DFT results

r2SCAN+SOC predicts that the (11-20) surface of trihafnium tetranitride (R-3m, No. 166) (8.5 Å slab) has a calculated lowest direct band-gap energy E_dir of 1.160 eV. In experiments on bulk Hf3N4 (cubic Th3P4 type, I-43d), the band gap is 1.8 eV (nearly direct; spectroscopy combined with theory, soft X-ray spectroscopy).
SG4 gives the (010) surface of CdHg3ZnSe5 (Imm2, No. 44) (8.5 Å slab) a calculated lowest direct band-gap energy E_dir of 0.809 eV.
HSE06 hybrid DFT gives the (110) surface of Fr3IrF6 (Fm-3m) (10.2 Å film) a calculated lowest direct band-gap energy E_dir of 2.835 eV.
DFT-LDA predicts that the (100) surface of Ag2SnS2Te (Cmc21, No. 36) (12.3 Å slab) has a calculated lowest direct band-gap energy E_dir of 1.044 eV.
HSE06 hybrid DFT gives the (110) surface of CaBiO2I (Cmcm, No. 63) (15.7 Å slab) a calculated lowest direct band-gap energy E_dir of 4.003 eV.
HSE12s gives the (100) surface of MgAg2GeO4 (I-4) (5.0 Å film) a calculated lowest direct band-gap energy E_dir of 2.795 eV.
HSE06@PBE gives the (001) surface of tetragonal caesium perrhenate (I41/amd, No. 141) (11.0 Å slab) a calculated lowest direct band-gap energy E_dir of 5.910 eV.
HSE06 hybrid DFT predicts that the (010) surface of GaAl2P2Sb (Cm, No. 8) (10.0 Å slab) has a calculated lowest direct band-gap energy E_dir of 1.571 eV.
HSE06 hybrid DFT gives K2CdSnS4 (I-4, No. 82) a calculated lowest direct band-gap energy E_dir of 2.983 eV and a harmonic mean of the directional hole effective masses of 0.941 m_0.
SCAN+rVV10 predicts that the (100) surface of Ga2Al5N7 (C2/m) (9.1 Å film) (remark: doubtful: the cells may differ in a second way, such as a distortion that only some of them made, so their differences needn't come from the stated change) has a calculated lowest direct band-gap energy E_dir of 2.593 eV.
HISS gives the (11-20) surface of InBP2 (R3m) (9.1 Å film) a calculated lowest direct band-gap energy E_dir of 1.610 eV.
HSE06 hybrid DFT gives the (110) surface of In3Se2S2 (C2/m, No. 12) (14.8 Å slab) a calculated lowest direct band-gap energy E_dir of 0.855 eV.